Calculated properties

initially bare monoclinic HfO2(-111), after adding 10.7 HF per nm², one impact of a neutral 25 eV Ar atom, incident at 90° to the surface plane, undeflected path 1.26 Å from H and 1.79 Å from F, respectively 0.3 and 0.2 Å beneath the highest host atom, depth positive below that atom, target temperature 0 K; r2SCAN molecular dynamics (remark: the total energy wasn't well conserved; one trajectory, not a mean); substrate kinetic energy Ek at 206.6 fs 9.85 eV; substrate kinetic energy Ek at 327.4 fs 7.34 eV
alpha-Al2O3 [R-3c, no. 167], Rh interstitial, charge +2, spin 1/2, about Ci symmetry, nucleus: Rh with 6 O at 2.01 to 2.16 Å and 2 Al at 2.27 to 2.28 Å, part of the defect and with the most spin; HSE06 (remark: transition-metal guests' couplings missed their lab check; the orbital term is left out, and may be large); smallest-magnitude principal value of the ¹⁰³Rh hyperfine tensor -7.18 MHz; rhodium-103 principal hyperfine constant of middle magnitude 64.6 MHz; largest-magnitude principal value of the ¹⁰³Rh hyperfine tensor 71.2 MHz; A_iso,cp(¹⁰³Rh) 15.5 MHz
amorphous SiO2 surface with 4.1 fluorine atoms per square nanometer, etch step (*O)3SiF + HF(g) + H2O(g) → (*O)2SiF2 + *OH + H2O(g) (HF breaking the Si-O back bond, with H2O as the proton's relay), central Si with r(Si–F) = 1.56 Å and r(Si–O) = 1.61, 1.62, 1.64 Å before reaction, scissile bond 1.64 Å, A_cell = 1.45 nm²; rev-vdW-DF2//r2SCAN+rVV10 (remark: r2SCAN+rVV10 missed its lab check on barriers; one patch of a glass that a learned potential made; one site of one small amorphous model; the surface is metastable, as it has a lower form); Ea (from the adsorbed state) 0.81 eV; transition-state energy relative to the separated reactants -0.19 eV; E(TS) − E(adsorbed products) 1.58 eV
(2×1)-reconstructed Si(100) surface with each dimer capped by one OH and one H and all OH on the same side of the row, band of the symmetric Mo-O stretch of O bonded to Mo (one mode per cell) at the reacting site after the step O-H* + MoO2Cl2 → O-MoO2Cl* + HCl, 1.2 nm² supercell; PBEsol (remark: not checked against measurements; the product may have lower forms); IR intensity per cell from the dynamic dipole normal to the surface 0.5 km/mol
reaction Ru(cymene)(chd)(g) + 5 CH3CH2OH(g) → Ru(s) + 5 CH3CHO(g) + 8 C2H4(g), chd: 1,3-cyclohexadiene, cymene: p-cymene; RPBE//rev-vdW-DF2 (remark: this method missed its lab check, putting depositions too far uphill); electronic energy of reaction 4.93 eV; free energy of reaction, ΔGr, at 200 °C and a partial pressure of 1 bar for each gas -1.87 eV; free energy of reaction, ΔGr, at 300 °C and a partial pressure of 1 bar for each gas -3.10 eV; free energy of reaction, ΔGr, at 400 °C and a partial pressure of 1 bar for each gas -4.31 eV
reaction Rh(acac)(cod)* → Rh(cyclo[CH2CH2CHCHCH2CHCHCH])(acac)* + H* on Rh(111) precovered with 11.4 Al per nm², 1.57 nm² cell, acac: acetylacetonate, cod: 1,5-cyclooctadiene; r2SCAN+rVV10//rev-vdW-DF2 (remark: the same calculation in rev-vdW-DF2 missed its lab check on clean surfaces' barriers; a bond is so stretched that an adsorbate may be little more than its pieces; the layer has a lower arrangement that the search missed; the search may have missed a lower arrangement of the layer; the slab's lower magnetic state isn't used); forward activation barrier from the adsorbed reactant 1.44 eV
SiH3SiH2 on a NiSi(010) surface terminated by both Ni and Si atoms (indexed with b < a < c); rev-vdW-DF2; net charge of the adsorbed species by Bader analysis -0.25 e; ΔWF on adsorption, 1.16 nm² per adsorbate -0.26 eV
β-Si3N4(0001) surface with 6.0 NH2 and 6.0 NH groups per nm², N atom (in a molecule with no bond to the surface; bonded to H, N and C; donating an H bond to N) of intact adsorbed benzotriazole, adsorption density 0.67 nm⁻²; HSE06 ΔSCF on r2SCAN+rVV10 geometries (remark: its lab check passed, but had no case like this); BE(N 1s) relative to E_vac of the surface prior to adsorption (single-line experimental calibration) 404.73 eV; N 1s relative binding energy (substrate line set to zero) 4.30 eV